Calculated properties

C [Fd-3m, cubic], 30° Shockley partials, Burgers vector 1/6⟨112⟩, line along ⟨110⟩, glide plane (111), core structure: glide set, with its core atoms paired along the line, dipole array with cores 11 Å apart / DFT-r2SCAN (remark: the same calculation in HSE06 missed its lab check) / energy of the highest occupied state above the bulk valence band maximum, for a bulk band gap of 4.38 eV 0.07 eV / lowest unoccupied level relative to the bulk VBM (bulk band gap 4.38 eV) 4.16 eV